DFT results

Within r2SCAN meta-GGA, FeB-type titanium monosilicide is found to have a resistivity–MFP product of 31.5 10⁻¹⁶ Ω m², a minimum ρλ over the transport axes of 29.9 10⁻¹⁶ Ω m², a ρ_0λ along the worst transport axis of 32.4 10⁻¹⁶ Ω m² and a transport spin polarisation P_t (negative for minority spin) of 0.00 %.